Calculated properties

- Co3 Fe5 (space group Im3̄m), (110) surface: r2SCAN specific surface energy 2.7 J/m^2
- F1 H2 In1 O2 (space group P2₁): HSE06+D3 cell volume per atom 10 Å^3/atom
- Ca1 Ge1 Li2 Mg2 Te2 (space group R3̄m): r2SCAN+rVV10 rigidity modulus 31 GPa, Young's modulus E 74 GPa
- Co1 Li1 Ni4 O6 (space group C2/m), (131) surface: r2SCAN (remark: on (131), next to Co and O) H₂ dissociation barrier starting from the gas-phase molecule at the r2SCAN level 0.3 eV, r2SCAN activation energy for dissociation of adsorbed H₂ 0.44 eV, ETS for H₂ dissociation in r2SCAN 0.30 eV, r2SCAN energy of H₂ fragments coadsorbed on neighboring sites -0.33 eV
- Al2 Ge1 Ti1 (space group P4₂/mmc), (111) surface: r2SCAN specific surface energy 1.2 J/m^2
- Li10 Lu10 O19 (space group P2₁/m), (120) surface: r2SCAN specific surface energy 1.4 J/m^2
- Hf2 Mo3 N6 (space group P6₃/mcm): r2SCAN bulk modulus 274 GPa
- Al1 Au2 Ir2 Ti2 (space group I4/mmm): r2SCAN cell volume per atom 15 Å^3/atom
- Al1 Cu2 Li3 S8 Si2 (space group Pma2): HSE06 formation enthalpy -1.0 eV per atom
- Hf2 Mg1 N3 (space group Pnma): r2SCAN cell volume per atom 11 Å^3/atom
- Ca1 Li1 Mg3 N3 (space group R3m), (0001) surface: r2SCAN+rVV10 (remark: may be polar) specific surface energy 1.1 J/m^2
- HfMo2O6 (space group P21/c): r2SCAN+U calculated smallest direct band-gap energy Eg,dir 0.17 eV